First-principles data

LaMgCuGa2 intermetallic in No. 119 by DFT-r2SCAN -> density of states at the Fermi energy 0.42 per eV per atom
In3Te (indium telluride) in No. 166 by r2SCAN+rVV10 -> density of states at the Fermi energy 0.38 per eV per atom
YMg4 in I4/m by DFT-r2SCAN -> density of states at the Fermi energy 0.54 per eV per atom
CrN (chromium nitride) in No. 194 by DFT-r2SCAN -> density of states at the Fermi energy 0.12 per eV per atom
LaRhTe (lanthanum rhodium telluride) in No. 156 by DFT-r2SCAN -> density of states at the Fermi energy 0.26 per eV per atom
ZrNiZn5 intermetallic in No. 123 by DFT-r2SCAN -> density of states at the Fermi energy 0.37 per eV per atom
NbCoAl intermetallic in No. 189 by DFT-r2SCAN -> density of states at the Fermi energy 0.15 per eV per atom
ZrCoIrZn intermetallic in No. 216 by DFT-r2SCAN -> density of states at the Fermi energy 0.35 per eV per atom
Mg5In intermetallic in No. 65 by DFT-r2SCAN -> density of states at the Fermi energy 0.39 per eV per atom
CaMgIn2 in Fm-3m by DFT-r2SCAN -> density of states at the Fermi energy 0.28 per eV per atom
La2Pd3AuAs4 (lanthanum palladium gold arsenide) in No. 115 by DFT-r2SCAN -> density of states at the Fermi energy 0.35 per eV per atom
LiCr5Te8 (lithium chromium telluride) in No. 216 by r2SCAN+rVV10 -> density of states at the Fermi energy 0.18 per eV per atom